DFT results

According to r2SCAN ΔSCF on r2SCAN+rVV10 geometries, an F atom (bonded to Si of the surface; one of 3 alike) of reacted ClF3 (split into Cl (on Si) and 3 × F (on Si)) on silicon (100) surface in the 2×1 reconstruction with one hydrogen atom bonded to each dimer atom (surface concentration Γ = 0.85 nm⁻²) (remark: not checked against measurements; other products may be lower) has a core-level F 1s binding-energy shift (relative to F bonded to Cl in gaseous ClF3, the mean over its unlike such atoms) of -2.44 eV, an initial-state part of the F 1s shift (relative to F bonded to Cl in gaseous ClF3, the mean over its unlike such atoms) of -1.27 eV and a final-state (screening) part of the F 1s shift (relative to F bonded to Cl in gaseous ClF3, the mean over its unlike such atoms) of -1.17 eV.
According to RPBE ΔSCF on r2SCAN+rVV10 geometries, an F atom (in F5W; bonded to W, and to Mo of the surface; one of 2 alike) of the adsorbed product of the step WF6 → WF5* + F* on O-covered Mo(110) (0.50 ML, threefold sites, 2×1) (surface concentration Γ = 0.89 nm⁻²) (remark: not checked against measurements; the product may have lower forms) has a core-level F 1s binding-energy shift (relative to F bonded to W in gaseous WF6, after adding the adsorbate-free surface's work function) of -3.91 eV.
According to PBEsol ΔSCF on r2SCAN+rVV10 geometries, an F atom (in HF, which has no bond to the surface; bonded to H; donating an H bond to F) of reacted XeF2 (split into Xe (with no bond to the surface), HF (with H from the slab, with no bond to the surface) and F (on Si)) on 4H-SiC(0001) with a full monolayer of hydrogen atop the surface silicon atoms (surface concentration Γ = 1.02 nm⁻²) (remark: not checked against measurements; other products may be lower) has a core-level F 1s binding-energy shift (relative to F bonded to Xe in gaseous XeF2) of -0.10 eV.
At the r2SCAN ΔSCF on r2SCAN+rVV10 geometries level, an F atom (bonded to C; F-C 1.34 Å; one of 3 alike) of intact adsorbed hexafluoroacetylacetone (enol) on bare amorphous InGaZnO4 (coverage 0.86 per nm²) (remark: not checked against measurements; one small patch, and a learned potential made the glass; at best metastable, as a reacted form is lower; a bond of the surface opens) shows a core-level F 1s binding-energy shift (relative to F bonded to C in gaseous Hhfac, 1.34 Å from its heavy neighbour) of -1.07 eV, an initial-state part of the F 1s shift (relative to F bonded to C in gaseous Hhfac, 1.34 Å from its heavy neighbour) of -0.28 eV and a final-state (screening) part of the F 1s shift (relative to F bonded to C in gaseous Hhfac, 1.34 Å from its heavy neighbour) of -0.79 eV.
According to HSE06 ΔSCF on r2SCAN+rVV10 geometries, an F atom (bonded to Si of the surface; the higher in binding energy of 2 such) of reacted F2 (split into 2 × F (on Si)) on amorphous Si3N4 with NH2 and NH surface densities of 4.3 and 4.3 nm⁻², respectively (surface concentration Γ = 0.86 nm⁻²) (remark: not checked against measurements; one small patch, and a learned potential made the glass; the surface is metastable, as it has a lower form; other products may be lower) has a core-level F 1s binding-energy shift (relative to F bonded to F in gaseous F2) of -6.79 eV.
According to r2SCAN ΔSCF on r2SCAN+rVV10 geometries, an F atom (bonded to Al of the surface; accepting 2 H bonds from N) of reacted HF (split into F (on Al) and H (on N)) on (0001) face of AlN with three quarters of its outermost aluminum atoms bound to NH2 and the remainder to NH3 (surface concentration Γ = 1.00 nm⁻²) (remark: not checked against measurements; the slab has an unscreened polarization field; other products may be lower) has a core-level F 1s binding-energy shift (relative to F bonded to H in gaseous HF) of -5.37 eV, an initial-state part of the F 1s shift (relative to F bonded to H in gaseous HF) of -2.08 eV and a final-state (screening) part of the F 1s shift (relative to F bonded to H in gaseous HF) of -3.29 eV.
At the HSE06 ΔSCF on r2SCAN+rVV10 geometries level, an F atom (bonded to C of the surface) of reacted ClF3 (split into CH3Cl (with CH3 from the slab, with no bond to the surface), CH3F (with CH3 from the slab, with no bond to the surface) and 2 × F (on Si)) on trimethylsilylated α-cristobalite SiO2(101) (2.4 OSiMe3/nm², 2.4 OH/nm²) (surface concentration Γ = 0.61 nm⁻²) (remark: not checked against measurements; one of several forms of this termination; other products may be lower) shows a core-level F 1s binding-energy shift (relative to F bonded to Cl in gaseous ClF3, the mean over its unlike such atoms) of -1.56 eV.
At the HSE06 ΔSCF on r2SCAN geometries level, a substitutional B impurity complexed with an interstitial F atom in diamond-cubic Ge (at the measured lattice, charge 0, atom: F with 1 B at 1.50 Å and 1 Ge at 1.97 Å, part of the defect) (remark: such values missed their lab check, which had only other elements; one k-point can split like atoms by about 0.3 eV) shows a core-level F 1s binding-energy shift (relative to interstitial F at charge -1) of 4.34 eV.
At the PBEsol ΔSCF on r2SCAN+rVV10 geometries level, an F atom (bonded to Ti; one of 3 alike) of intact adsorbed TiF4 on amorphous Al2O3 bearing 7.2 OH groups per square nanometer (surface concentration Γ = 0.90 nm⁻²) (remark: not checked against measurements; one small patch, and a learned potential made the glass; the surface is metastable, as it has a lower form; partly dissociated, with a bond stretched by over 18%; a bond of the surface opens) shows a core-level F 1s binding-energy shift (relative to F bonded to Ti in gaseous TiF4) of -3.63 eV.
At the r2SCAN ΔSCF on r2SCAN+rVV10 geometries level, an F atom (bonded to C, and to Ti of the surface) of intact adsorbed CHF3 on clean (001) face of TiSi2 in the C54 structure (surface concentration Γ = 0.64 nm⁻²) (remark: not checked against measurements; the thin slab distorts; the surface is metastable, as it has a lower form) shows a core-level F 1s binding-energy shift (relative to F bonded to C in gaseous CHF3, after adding the adsorbate-free surface's work function) of -1.92 eV, an initial-state part of the F 1s shift (relative to F bonded to C in gaseous CHF3, after adding the adsorbate-free surface's work function) of 1.02 eV and a final-state (screening) part of the F 1s shift (relative to F bonded to C in gaseous CHF3, after adding the adsorbate-free surface's work function) of -2.94 eV.
At the RPBE ΔSCF on r2SCAN+rVV10 geometries level, an F atom (bonded to B, and to Al of the surface) of intact adsorbed BF3 on bare RuAl(110) (coverage 1.00 per nm²) (remark: not checked against measurements) shows a core-level F 1s binding-energy shift (relative to F bonded to B in gaseous BF3, after adding the adsorbate-free surface's work function) of -4.25 eV.
At the r2SCAN ΔSCF on r2SCAN+rVV10 geometries level, an F atom (in F4W; bonded to W; one of 4 alike) of the adsorbed product of the step WF5* → WF4* + F* (earlier: WF6 dissociates at its bond to F) on pristine iridium (111) substrate (surface concentration Γ = 0.98 nm⁻²) (remark: not checked against measurements; the product may have lower forms) shows a core-level F 1s binding-energy shift (relative to F bonded to W in gaseous WF6, after adding the adsorbate-free surface's work function) of -3.64 eV, an initial-state part of the F 1s shift (relative to F bonded to W in gaseous WF6, after adding the adsorbate-free surface's work function) of -1.06 eV and a final-state (screening) part of the F 1s shift (relative to F bonded to W in gaseous WF6, after adding the adsorbate-free surface's work function) of -2.58 eV.
According to HSE06 ΔSCF on r2SCAN+rVV10 geometries, an F atom (bonded to Xe) of intact adsorbed XeF2 on hydroxylated m-HfO2(-111) with terminal and bridging OH coverages of 2.3 and 2.3 nm⁻² (surface concentration Γ = 0.76 nm⁻²) (remark: not checked against measurements; at best metastable, as a reacted form is lower; less sure, as electrons probably drifted into a level that the hole pulls down) has a core-level F 1s binding-energy shift (relative to F bonded to Xe in gaseous XeF2) of -0.80 eV.
According to PBEsol ΔSCF on r2SCAN+rVV10 geometries, an F atom (bonded to Al of the surface) of reacted hexafluorobutadiene (split into 2 × F (on Al) and C4F4 (on Al and Ni)) on bare (110) face of NiAl (surface concentration Γ = 1.08 nm⁻²) (remark: not checked against measurements; other products may be lower) has a core-level F 1s binding-energy shift (relative to F bonded to C in gaseous C4F6, 1.31 Å from its heavy neighbour, after adding the adsorbate-free surface's work function) of -6.56 eV.
At the PBEsol ΔSCF on r2SCAN+rVV10 geometries level, an F atom (in F4S; bonded to S, and to Co of the surface) of reacted SF6 (split into F4S (on Co) and 2 × F (on Co)) on bare Co(0001) (coverage 1.19 per nm²) (remark: not checked against measurements; other products may be lower) shows a core-level F 1s binding-energy shift (relative to F bonded to S in gaseous SF6, after adding the adsorbate-free surface's work function) of -5.16 eV.
According to r2SCAN ΔSCF on r2SCAN+rVV10 geometries, an F atom (in F5W; bonded to W; one of 3 alike) of reacted WF6 (split into F5W (on Al) and F (on Al)) on pristine aluminum (111) substrate (surface concentration Γ = 0.91 nm⁻²) (remark: not checked against measurements; other products may be lower) has a core-level F 1s binding-energy shift (relative to F bonded to W in gaseous WF6, after adding the adsorbate-free surface's work function) of -5.14 eV, an initial-state part of the F 1s shift (relative to F bonded to W in gaseous WF6, after adding the adsorbate-free surface's work function) of -2.24 eV and a final-state (screening) part of the F 1s shift (relative to F bonded to W in gaseous WF6, after adding the adsorbate-free surface's work function) of -2.90 eV.